Calculated properties

| Formula | Space group | Theory | Formation energy [eV per atom] | measured |
|---|---|---|---|---|
| FeRuB2O6 | No. 2 | r2SCAN+U | -2.00 | - |
| FeMnGe | No. 164 | GGA-PBE | -0.08 | - |
| MnIrAl | I-4m2 | GGA-PBE | -0.27 | - |
| tetragonal AuCsCl3 perovskite | No. 139 | r2SCAN+rVV10 | -1.32 | - |
| SiF4 | No. 217 | rev-vdW-DF2 | -3.19 | - |
| Rb2C3O6 | No. 10 | r²SCAN | -1.54 | - |
| ScFe3O6 | No. 146 | GGA-PBE | -1.79 | - |
| LiB3O5 | Amm2 | r2SCANh | -2.43 | Li2B6O10 (Pna21): formation enthalpy -1113.7 kcal/mol (polycrystal, 298 K, solution calorimetry) |